Simulation summary

At the r²SCAN on r²SCAN+rVV10 geometries level, a Cl atom (in Cl2Ti; bonded to Ti, and to Mo of the surface) of the adsorbed product of the step TiCl3* → TiCl2* + Cl* (earlier: TiCl4 dissociates at its bond to Cl) on pristine Mo(110) (coverage 0.89 per nm²) (remark: the product may have lower forms) shows a Bader atomic charge q(Cl) in the electronic ground state of -0.68 e, a Q_Bader of Cl (final state, incl. core-hole charge) of -0.09 e and an extra electrons in the adsorbate's Bader volumes with the core hole relative to the ground state (overestimate of charge transfer) of 0.65.
According to RPBE on r²SCAN geometries, titanium-site cobalt in Ti₅Si₃ (pentatitanium trisilicide) (#193) (the lowest of the inequivalent sites) has a local magnetic moment on Co of 0.53 μ_B.
At the LAK ΔSCF on r²SCAN geometries level, an In atom (neighbours O at 2.03, 2.12, 2.18 and 2.24 Å; H at 1.86 Å; nearest metal Zn at 2.83 Å; 1.86 Å from the defect) at an O vacancy holding one H (charge +1; as H on metal; the missing O was bonded to 4 In; nearest metals In at 1.9 Å, In at 2.2 Å, In at 2.5 Å, Zn at 2.9 Å and In at 2.9 Å) in amorphous In-Zn oxide (In:Zn = 1:2) (remark: not checked against measurements; a learned potential made the glass; without the cell's charged background, about 0.2 eV higher per unit of positive charge) shows an In 3d binding energy relative to the average for indium in the defect-free film of 0.15 eV.
According to r²SCAN+rVV10, free-standing puckered GeSe ML with Sn at one Ge site (remark: an unsure charge correction; such values missed their lab check) has an ε(0/-2) − E_v of 2.07 eV, an E_c − ε(0/-2) of -0.46 eV and a vacuum-aligned ε(0/-2) of -2.92 eV.
According to r2SCAN meta-GGA, fluorine substituting for oxygen in amorphous InGaZnO₄ (at an O site originally bonded to Ga at 1.84 Å, Ga at 1.88 Å, Zn at 2.03 Å) (remark: a learned potential made the glass; not checked against measurements; one site in one model) has a reaction energy E_r for occupying the vacant O site from ½F₂ (charge state going from 0 to +1, electron chemical potential at the CBM, negative if downhill) of -4.49 eV and a reaction energy E_r for occupying the vacant O site from ½F₂ (charge state going from +2 to +1, electron chemical potential at the CBM, negative if downhill) of -4.24 eV.
At the r2SCAN meta-GGA level, an In atom (bonded to 5 O; 2.33 Å from the defect) at an O vacancy holding one H (charge -1; as H on metal; the missing O was bonded to 3 In; nearest metals In at 1.4 Å, In at 1.9 Å, In at 2.3 Å, In at 3.1 Å and In at 3.8 Å) in amorphous In2O3 (remark: such values missed their lab check, which had only other elements; a learned potential made the glass; metals trap two of the electrons, and in HSE06 such forms are almost never as stable as charge +1) shows a ¹¹⁵In quadrupolar coupling constant C_Q of -229 MHz and an asymmetry parameter η of the electric field gradient tensor of 0.80.
According to ωB97M-V/SMD//B3LYP-D4 with no outer waters, the aqueous conversion of [Ru(C3H6NO2)(H2O)4]²⁺ (octahedral, doublet, ligand bound by 1 amine N and 1 carboxyl O) to [Ru(C3H7NO2)(OH)(H2O)3]²⁺ (octahedral, doublet, ligand bound by 1 amine N and 1 carboxyl O, protonated at carboxyl O) (balanced by liquid water; ligand, in any protonation state: β-alaninate) (remark: not checked against measurements) has a standard Gibbs energy change at 25 °C of 6.1 kJ/mol.
According to HSE06 hybrid DFT, oxygen-site fluorine adjacent to a vacant oxygen site in monoclinic hafnium dioxide (#14) (on the O site with 4 Hf neighbours at a mean 2.20 Å and the O site with 3 Hf neighbours at a mean 2.08 Å, net spin 1 μB at charge 0 and 0 μB at charge -1) (remark: such barriers missed their lab check, and real ones can be far lower) has a classical activation energy for electron capture at charge 0, from the CC diagram of 0.04 eV and a Marcus barrier height for electron trapping at the defect with charge 0 of 0.04 eV.
At the r2SCAN meta-GGA level, H at the (10-12)[1-210] symmetric tilt grain boundary in hcp Ru (most stable site, one solute atom per 0.69 nm²) shows a nearest Ru neighbour distance from the H solute of 1.91 Å, an atoms-in-molecules (AIM) charge of the H solute atom of -0.23 e and a V_Vor(H solute) of 8.1 Å3.
According to CCSD(T)//ωB97X-D3(BJ), the ionizing collision of an electron with a free CHClBrI molecule producing CHClBr + I⁺ + 2e has a minimum energy thermochemically required for the reaction at 0 K of 12.14 eV.
According to LAK on r²SCAN geometries, 4H-SiC (P63mc) with a substitutional Al concentration of 1.0×10²¹/cm³ (2.08% of Si lattice sites) (periodic array of neutral dopants, site beside 4 C (hexagonal), at the undoped r2SCAN lattice, site symmetry 3m, no spin-orbit coupling) (remark: not checked against measurements; another form is close in energy, and other methods may prefer it) has an E_V − E_F of 0.147 eV and an E_C − E_F of 3.144 eV.
According to DFT (PBEsol), TiO₂:Ge (rutile, 5 Ge_Ti in 8 f.u.) (one quasi-random cell, stress-free, space group Immm, the ideal rutile cell's axes a ≤ b, single domain at 0 K and fixed strain) (remark: the same calculation in r2SCAN+rVV10 missed its lab check; undoped rutile TiO2 comes out much too soft) has a dielectric constant along b between fields of ±1 MV/cm of 47.0, a field-induced polarization along b at 1 MV/cm of 4.07 μC cm⁻² and a b-axis energy storage density (ESD) at 1 MV/cm of 2.02 J/cm³.
According to transition-state theory on optB88-vdW//r²SCAN+rVV10, the reaction N-H* + GeH4 → N-GeH3* + H2 on amorphous Si₃N₄ surface with 4.3 NH₂ nm⁻² and 4.3 NH nm⁻² (1.16 nm² cell, gas at 10 Pa) (remark: not checked against measurements; its edge-sharing tetrahedra may be unusually reactive; one patch of a glass that a learned potential made; the slab has a lower form) has a log10 of the desorption rate constant of the gaseous product in s⁻¹ at 250 °C of 12.8.
At the r²SCAN+rVV10 level, an isolated slab with 8 metal-atom layers built from bulk P21/c ZrO₂ in the (1̄01) orientation (with 3 × (O replaced by 2 F) on each face per 35 Å² cell) (remark: not checked against measurements) shows a mean bond length of F bound to 2 cations (inside the film) of 2.21 Å and a mean Bader charge of F bound to 2 cations (inside the film) of -0.80 e.
At the B2GP-PLYP-D3(BJ)//ωB97X-D3(BJ) level, gaseous PtF (name: platinum monofluoride) (remark: not checked against measurements) shows an EA_v of 2.38 eV and an EA_ad of 2.38 eV.
At the rev-vdW-DF2 level, CH4 adsorbed on Al-terminated θ-CuAl2(001) precovered with 8.2 CH3 per nm² (1.46 nm² cell) shows a net adsorbate charge (Bader partitioning of the electron density) of -0.01 e, a work function shift upon adsorption of -0.01 eV and a highest adsorbate normal-mode frequency (harmonic approximation) of 3059 cm⁻¹.
According to RPBE//r²SCAN+rVV10, the etch step (*Si)2(*SiH)SiH + HCl(g) → (*Si)2SiHCl + *SiH2 (HCl breaking the Si-Si dimer bond; biaxially strained by -2%) on (100) silicon with a 2×1 dimer reconstruction and every dimer atom singly H-terminated (1.14 nm² cell) (remark: r2SCAN+rVV10 missed its lab check on barriers) has an energy barrier from the adsorbed reactants to the transition state of 1.55 eV, a saddle-point energy relative to the separated-reactant asymptote of 1.62 eV, an E_a,rev of 1.97 eV and a ΔE‡_overall (maximum of E_j − E_i with state j after state i) of 1.62 eV.
At the r²SCAN + Boltzmann transport level, ZrNiAl-type HfRuP (remark: this method missed its lab check; the phonons aren't converged; the lattice has imaginary phonons at 295 K in one or more functionals; the mean free path is too short for Boltzmann transport to be reliable) shows a phonon-limited electrical resistivity along a at 673 K of 1140 micro-ohm cm, a phonon-limited electrical resistivity along c at 673 K of 237 micro-ohm cm and a ρ_ph,avg at 673 K (average over directions) of 502 micro-ohm cm.
At the RPBE on r²SCAN geometries level, Sc on Ir's site at the top of the slip by 1/6[11-2] on (111) in Ir (Fm-3m) (remark: not checked against measurements) shows a ΔE_seg (site adjacent to the fault plane, nearest position, negative = segregation favored) of -0.170 eV.
At the RPBE + defect scattering theory level, off-center substitutional N at the Os site in Os₂Al₃ (#139) (remark: not checked against measurements; spin-orbit coupling would change it) shows an orientationally averaged specific residual resistivity (dilute limit) of 65.0 μΩ cm per at.%.
At the ωB97M-V/SMD//B3LYP-D4 level, the aqueous cleavage of the Si-O bond of Si(OH)3-OB(OH)2 (a cluster model of borosilicate glass) by water (helped by H3PO4) (3 further explicit waters, etchant at 1 mol/L, associative path) (remark: this method missed its lab check) shows a ΔG of the reactant complex vs. separated reactants (25 °C) of 19.0 kJ/mol, a Gibbs energy of activation Δ‡G for TS1 measured from the isolated reactants (formation of the Si-O bond, 25 °C) of 64.8 kJ/mol, a ΔG(INT1, adduct) at 25 °C relative to separated reactants of 55.2 kJ/mol, a G(TS2, 2 H transfers) − G(separated reactants) at 25 °C of 71.7 kJ/mol, a ΔG of the second intermediate vs. separated reactants (adduct, 25 °C) of 69.5 kJ/mol and a ΔG(TS3, Si–O cleavage + H transfer) vs. separated reactants at 25 °C of 69.7 kJ/mol.
According to optB88-vdW//rev-vdW-DF2, CH3F adsorbed on Si-terminated TaSi2(10-12) (remark: the same calculation in rev-vdW-DF2 missed its lab check on binding energies) has a G_ads (harmonic), 10 Pa, 200 °C of 0.69 eV, a G_ads (harmonic), 10 Pa, 300 °C of 0.88 eV and a G_ads (harmonic), 10 Pa, 400 °C of 1.06 eV.
At the r²SCAN+rVV10//rev-vdW-DF2 level, Pt(CH3C(O)CHC(CH2)O) adsorbed on Si-terminated PtSi(011) (axes b < a < c) (remark: the same calculation in rev-vdW-DF2 missed its lab check) shows a formation energy relative to Pt(s), CH₄(g), H₂O(g) and H₂(g) of 4.35 eV.
According to DFT-LDA, Gd-doped monoclinic HfO₂ (P21/c) with Gd on 6.25% of cation sites and charge-compensating vacancies on 1.56% of O sites (stress-free, one quasi-random Hf30Gd2O63 cell) (remark: not checked against measurements) has a short lattice constant of the pseudocubic cell of 5.090 Å, a pseudocubic lattice parameter b_pc, with a_pc ≤ b_pc ≤ c_pc of 5.151 Å and a max(a_pc, b_pc, c_pc) of 5.248 Å.